rev-vdW-DF2 gives AlCl₂F adspecies on the Al termination of NiAl(100) a shortest Al_ads–Al_surf distance of 2.51 Å, a shortest Cl–Al bond length between adsorbate and surface of 2.36 Å, a shortest F–Al bond length between adsorbate and surface of 1.86 Å, a maximum Al–Cl bond distance in the adsorbate of 2.38 Å and a length of the Al–F bond in the adsorbed state of 1.87 Å.